Crystal; System; Functional; Remark; Result
reaction in water in which HF and H3O⁺ jointly split the Ta–N bond of a TaO(OH)2-NHTaO(OH)2 cluster mimicking an oxidized tantalum nitride surface; 3 additional explicit water molecules, 1 M preassociated etchant, incoming ligand binds to the metal first; r2SCAN-D4/SMD//B3LYP-D4; "this method missed its lab check; includes the metal's uptake of water; the metal may hold too few waters; forms with a further bridge, which can be much lower, were left out"; "Gibbs energy change ΔG for forming the prereaction complex from the separated reactants at 25 °C -115.5 kJ mol⁻¹; ΔG‡(TS1) vs. separated reactants (Ta–F formation + H transfer, 25 °C) -100.6 kJ mol⁻¹; Gibbs free energy of the intermediate (bond intact, new non-water ligand on the metal) relative to the separated reactants at 25 °C -162.8 kJ mol⁻¹; relative free energy of TS2 at 25 °C (Ta-N cleavage, separated reactants taken as zero) -111.5 kJ mol⁻¹; G(product complex) − G(separated reactants) at 25 °C -219.8 kJ mol⁻¹"
breaking of the Si-O bond in a cluster model of SiO2, Si(OH)F2-OSiH3, on reaction with H3PO4 in the aqueous phase; with 3 extra explicit water molecules and 1 M etchant, via an associative route; ωB97M-V/SMD//B3LYP-D4; this method missed its lab check; "Gibbs energy change ΔG for forming the prereaction complex from the separated reactants at 25 °C 10.6 kJ mol⁻¹; activation free energy from the separated reactants to the first transition state (Si–O bond formation) at 25 °C 33.7 kJ mol⁻¹; Gibbs energy change from the separated reactants to the first intermediate (adduct) at 25 °C 29.0 kJ mol⁻¹; G(INT2, adduct) − G(separated reactants) at 25 °C 47.0 kJ mol⁻¹; relative Gibbs energy of TS3 (Si-O scission, 25 °C, separated reactants = 0) 48.3 kJ mol⁻¹; G(product complex) − G(separated reactants) at 25 °C 45.4 kJ mol⁻¹"
the aqueous cleavage of the Ge-Sn bond of Ge(OH)3-SnH3 (a cluster model of GeSn) by OH⁻; 3 further explicit waters, etchant at 1 mol/L, associative path; PBE0-D3(BJ)/SMD//B3LYP-D4; this method missed its lab check; "Gibbs energy change ΔG for forming the prereaction complex from the separated reactants at 25 °C 6.6 kJ mol⁻¹; activation free energy from the separated reactants to the first transition state (Ge–O bond formation) at 25 °C 35.2 kJ mol⁻¹; Gibbs energy change from the separated reactants to the first intermediate (adduct) at 25 °C 23.2 kJ mol⁻¹; relative free energy of TS2 at 25 °C (Ge-Sn cleavage, separated reactants taken as zero) 48.2 kJ mol⁻¹; G_rel of intermediate 2 after bond scission and attachment of a new group to the center (25 °C, reference: separated reactants) 28.5 kJ mol⁻¹; ΔG(TS3, H transfer) vs. separated reactants at 25 °C 70.9 kJ mol⁻¹"
hydrolytic Si–N scission by the acid H3O⁺(aq) in a Si(OH)3-NHSi(OH)3 cluster representing silicon nitride; with 3 extra explicit water molecules and 1 M etchant, via an associative route; PBE0-D3(BJ)/SMD//B3LYP-D4; this method missed its lab check; "Gibbs energy change ΔG for forming the prereaction complex from the separated reactants at 25 °C 14.3 kJ mol⁻¹; activation free energy from the separated reactants to the first transition state (Si–O bond formation) at 25 °C 41.7 kJ mol⁻¹; free energy ΔG of the reaction intermediate referenced to infinitely separated reactants (adduct, 25 °C) 26.6 kJ mol⁻¹; ΔG_TS2 (Si-N breaking + H transfer, T = 25 °C, relative to the free reactants) 32.5 kJ mol⁻¹; G(product complex) − G(separated reactants) at 25 °C -41.6 kJ mol⁻¹"
Si–O bond cleavage in SiH3–OSiH3 (HSQ cluster model) by OH⁻ in aqueous solution; with 3 extra explicit water molecules and 1 M etchant, via an associative route; LC-ωPBE-D3(BJ)/SMD//B3LYP-D4; this method missed its lab check; "Gibbs energy change ΔG for forming the prereaction complex from the separated reactants at 25 °C 38.6 kJ mol⁻¹; free energy ΔG of the reaction intermediate referenced to infinitely separated reactants (adduct, 25 °C) 10.4 kJ mol⁻¹; relative free energy of TS2 at 25 °C (Si-O cleavage, separated reactants taken as zero) 29.2 kJ mol⁻¹; G(product complex) − G(separated reactants) at 25 °C -2.6 kJ mol⁻¹"
the aqueous cleavage of the Si-N bond of Si(OH)3-NH2 (a cluster model of silicon nitride) by water; 6 further explicit waters, in pure water, associative path; r2SCAN-D4/SMD//B3LYP-D4; this method missed its lab check; "Gibbs energy change ΔG for forming the prereaction complex from the separated reactants at 25 °C -5.1 kJ mol⁻¹; activation free energy from the separated reactants to the first transition state (Si–O bond formation) at 25 °C 24.6 kJ mol⁻¹; Gibbs energy change from the separated reactants to the first intermediate (adduct) at 25 °C 19.0 kJ mol⁻¹; G(INT2, adduct) − G(separated reactants) at 25 °C 26.9 kJ mol⁻¹; G(INT3, adduct) − G(separated reactants) at 25 °C -20.4 kJ mol⁻¹; ΔG(isolated reactants → Si–N cleavage TS4) at 25 °C -5.3 kJ mol⁻¹"
Si-N bond-breaking reaction in wet etching of silicon nitride by aqueous F⁻ (cluster model Si(NHSiH3)2F-NHSiH3); with 3 extra explicit water molecules and 1 M etchant, via an associative route; r2SCAN-D4/SMD//B3LYP-D4; this method missed its lab check; "Gibbs energy change ΔG for forming the prereaction complex from the separated reactants at 25 °C 19.1 kJ mol⁻¹; ΔG‡(TS1) vs. separated reactants (Si–O formation + H transfer, 25 °C) 60.2 kJ mol⁻¹; Gibbs energy change from the separated reactants to the first intermediate (adduct) at 25 °C 31.9 kJ mol⁻¹; free energy at 25 °C of the second activated complex (2 hydrogen transfers) relative to the sum of the individual reactant free energies 55.0 kJ mol⁻¹; G(INT2, adduct) − G(separated reactants) at 25 °C 25.3 kJ mol⁻¹; ΔG(TS3, Si–F formation) vs. separated reactants at 25 °C 72.7 kJ mol⁻¹"
aqueous Si(OH)F2-OSi(OH)3 + HF2⁻ reaction (Si–O cleavage, SiO2 cluster model); with 3 extra explicit water molecules and 1 M etchant, via an associative route; r2SCAN-D4/SMD//B3LYP-D4; this method missed its lab check; "Gibbs energy change ΔG for forming the prereaction complex from the separated reactants at 25 °C -20.2 kJ mol⁻¹; ΔG‡(TS1) vs. separated reactants (Si–F formation + H transfer, 25 °C) -1.3 kJ mol⁻¹; Gibbs energy change from the separated reactants to the first intermediate (adduct) at 25 °C -28.2 kJ mol⁻¹; relative Gibbs energy of TS2 (Si-F formation and H transfer, 25 °C, separated reactants = 0) 17.8 kJ mol⁻¹; G(INT2, adduct) − G(separated reactants) at 25 °C -0.1 kJ mol⁻¹; G(INT3, adduct) − G(separated reactants) at 25 °C -12.5 kJ mol⁻¹"
the aqueous cleavage of the Si-N bond of Si(NH2)3-NHSi(OH)3 (a cluster model of silicon nitride) by OH⁻; 3 further explicit waters, etchant at 1 mol/L, associative path; PBE0-D3(BJ)/SMD//B3LYP-D4; this method missed its lab check; "Gibbs energy change ΔG for forming the prereaction complex from the separated reactants at 25 °C -5.0 kJ mol⁻¹; ΔG‡(TS1) vs. separated reactants (Si–O formation + H transfer, 25 °C) 45.9 kJ mol⁻¹; Gibbs energy change from the separated reactants to the first intermediate (adduct) at 25 °C 33.9 kJ mol⁻¹; G(INT2, adduct) − G(separated reactants) at 25 °C -10.6 kJ mol⁻¹; TS3 Gibbs energy vs. free reactants (2 H transfers, 25 °C) 14.7 kJ mol⁻¹; G(INT3, adduct) − G(separated reactants) at 25 °C -5.7 kJ mol⁻¹"
ethylenediamine-promoted Si–O bond hydrolysis of the SiO2 cluster model Si(OH)3-OSiH3 in water; with 3 extra explicit water molecules and 1 M etchant, via an associative route; ωB97M-V/C-PCM//B3LYP-D4; this method missed its lab check; "Gibbs energy change ΔG for forming the prereaction complex from the separated reactants at 25 °C 3.6 kJ mol⁻¹; ΔG(separated reactants → TS1) for Si-O formation with 2 H transfers at 25 °C 50.7 kJ mol⁻¹; free energy ΔG of the reaction intermediate referenced to infinitely separated reactants (adduct, 25 °C) 27.4 kJ mol⁻¹; relative free energy of TS2 at 25 °C (Si-O cleavage, separated reactants taken as zero) 53.4 kJ mol⁻¹; G(product complex) − G(separated reactants) at 25 °C 12.0 kJ mol⁻¹"
Si–N scission of a water-solvated silicon nitride cluster (Si(NHSiH3)2F-NHSiH3) by HF in combination with the H3O⁺ cation; microsolvated by 3 additional H2O, c(preassociated etchant) = 1 mol/L, associative path; LC-ωPBE-D3(BJ)/SMD//B3LYP-D4; this method missed its lab check; "Gibbs energy change ΔG for forming the prereaction complex from the separated reactants at 25 °C 21.1 kJ mol⁻¹; activation free energy from the separated reactants to the first transition state (Si–F bond formation) at 25 °C 34.7 kJ mol⁻¹; Gibbs energy change from the separated reactants to the first intermediate (adduct) at 25 °C -8.3 kJ mol⁻¹; G(INT2, adduct) − G(separated reactants) at 25 °C -8.8 kJ mol⁻¹; G(TS2) − G(separated reactants) for H transfer at 25 °C -8.1 kJ mol⁻¹; G(INT3, adduct) − G(separated reactants) at 25 °C -22.0 kJ mol⁻¹"
acid hydrolysis of the Si–O bond in the SiO2 cluster model SiF3-OSi(OSiH3)3 by aqueous H3O⁺; with 3 extra explicit water molecules and 1 M etchant, via an associative route; LC-ωPBE-D3(BJ)/SMD//B3LYP-D4; "this method missed its lab check; probably too high, as the hydronium must stay beside the bond"; "Gibbs energy change ΔG for forming the prereaction complex from the separated reactants at 25 °C 41.1 kJ mol⁻¹; activation free energy from the separated reactants to the first transition state (Si–O bond formation) at 25 °C 61.6 kJ mol⁻¹; Gibbs energy change from the separated reactants to the first intermediate (adduct) at 25 °C 48.4 kJ mol⁻¹; G(INT2, adduct) − G(separated reactants) at 25 °C 55.2 kJ mol⁻¹; ΔG(TS3, H transfer) vs. separated reactants at 25 °C 59.6 kJ mol⁻¹; G(INT3, adduct) − G(separated reactants) at 25 °C 53.8 kJ mol⁻¹"
the aqueous cleavage of the Al-N bond of [Al(OH)3-NH2]⁻ (a cluster model of AlN in an alkali) by water; 3 further explicit waters, in pure water, hydrolysis; ωB97M-V/C-PCM//B3LYP-D4; "this method missed its lab check; includes the metal's uptake of water; the metal may hold too few waters"; "Gibbs energy change ΔG for forming the prereaction complex from the separated reactants at 25 °C -48.2 kJ mol⁻¹; Gibbs free energy of activation for Al–N bond cleavage at 25 °C relative to the separated reactants -49.8 kJ mol⁻¹; G(product complex) − G(separated reactants) at 25 °C -71.6 kJ mol⁻¹"
cleavage of the Ge–O bond by aqueous F⁻ in the GeCl2(OH)-OGeH3 cluster model of GeO2; with 3 extra explicit water molecules and 1 M etchant, via an associative route; r2SCAN-D4/SMD//B3LYP-D4; this method missed its lab check; "Gibbs energy change ΔG for forming the prereaction complex from the separated reactants at 25 °C 11.8 kJ mol⁻¹; activation free energy from the separated reactants to the first transition state (Ge–F bond formation) at 25 °C 23.4 kJ mol⁻¹; Gibbs energy change from the separated reactants to the first intermediate (adduct) at 25 °C -12.3 kJ mol⁻¹; free energy of the second transition state (formation of the Ge–O bond) relative to the isolated reactants at 25 °C 5.0 kJ mol⁻¹; G(INT2, adduct) − G(separated reactants) at 25 °C -4.7 kJ mol⁻¹; TS3 Gibbs energy vs. free reactants (3 H transfers, 25 °C) 11.5 kJ mol⁻¹"
oxidation of the Ge–H bond in the SiGe cluster model GeH(SiH3)(OH)–H by HO2⁻ in water; 1 M etchant, +3 explicit H2O, multi-step oxidation; PBE0-D3(BJ)/SMD//B3LYP-D4; this method missed its lab check; "Gibbs energy change ΔG for forming the prereaction complex from the separated reactants at 25 °C 5.6 kJ mol⁻¹; free energy ΔG of the reaction intermediate referenced to infinitely separated reactants (adduct, 25 °C) 19.8 kJ mol⁻¹; relative Gibbs energy of TS2 at 25 °C (forming H–O, breaking Ge–H and O–O, separated reactants = 0) 100.1 kJ mol⁻¹; G(product complex) − G(separated reactants) at 25 °C -366.1 kJ mol⁻¹"
the aqueous cleavage of the W-O bond of WO2(OH)-OWO2OH (a cluster model of WO3) by H2O2 (keeping its O-O bond); 3 further explicit waters, etchant at 1 mol/L, a path on which the metal first binds the new group; LC-ωPBE-D3(BJ)/SMD//B3LYP-D4; "this method missed its lab check; includes the metal's uptake of water; the metal may hold too few waters; forms with a further bridge, which can be much lower, were left out"; "Gibbs energy change ΔG for forming the prereaction complex from the separated reactants at 25 °C -31.5 kJ mol⁻¹; activation free energy from the separated reactants to the first transition state (W–O bond formation) at 25 °C -3.5 kJ mol⁻¹; relative Gibbs energy of intermediate 1 (bond intact, new group other than H2O on the metal center, 25 °C, separated reactants = 0) -22.5 kJ mol⁻¹; G(TS2) − G(separated reactants) for H transfer at 25 °C 16.0 kJ mol⁻¹; free energy of intermediate 2, with the bond unbroken and a new non-aqua ligand on the metal centre, relative to the isolated reactants at 25 °C 8.2 kJ mol⁻¹; relative Gibbs energy of TS3 (W-O scission, 25 °C, separated reactants = 0) 31.7 kJ mol⁻¹"